First-principles data

compound; symmetry; system; theory; remark; result
Nb2CN; Imm2; +0.5% biaxial strain in the (001) plane; DFT (LDA); -; "density of states within about 0.2 eV of the Fermi level 0.525 states/eV per atom; mean Fermi velocity 3.344 10⁵ m/s"
ordered TiSi₀.₅Ge₀.₅; P6̄m2; -0.8% biaxial strain in the (0001) plane; optB88-vdW; doubtful; density of states within about 0.2 eV of the Fermi level 0.436 states/eV per atom
manganese palladium telluride MnPdTe₂; P3̄m1; -1.5% uniaxial strain along [0001]; LAK; -; "density of states within about 0.2 eV of the Fermi level 0.453 states/eV per atom; spin polarisation near the Fermi level 17.40 %; largest spin moment on one atom 3.933 μB"
intermetallic CdMnBi₂; P4/nmm; -; DFT-PBE; not the ground state; "density of states within about 0.2 eV of the Fermi level 0.643 states/eV per atom; spin polarisation near the Fermi level -33.97 %; largest spin moment on one atom 3.862 μB"